Simulation summary

According to DFT-LDA, CsKLi2TiSe4 (P2) (remark: doubtful: it includes the strain energy of another functional's geometry) has an excess enthalpy over a mechanical mixture of C222 K2Li2TiSe4 and C222 Cs2Li2TiSe4 of 4.169 meV/atom.